First-principles data

- Cu3Cr4O12 (space group Im-3): a learned potential, on a structure that the potential relaxed and DFT didn't V_MLIP (MLIP-relaxed geometry, not DFT-relaxed) 9.50 Å³ per atom, MLIP formation energy (MLIP-relaxed structure, no DFT relaxation) -1.462 eV per atom, machine-learned force field energy above the hull of competing phases (MLFF-optimised geometry, not optimised by DFT) 72 meV atom⁻¹
- CuMnF4 (space group P2/c): a learned potential, on a structure that the potential relaxed and DFT didn't V_MLIP (MLIP-relaxed geometry, not DFT-relaxed) 13.38 Å³ per atom, MLIP formation energy (MLIP-relaxed structure, no DFT relaxation) -2.364 eV per atom, machine-learned force field energy above the hull of competing phases (MLFF-optimised geometry, not optimised by DFT) 56 meV atom⁻¹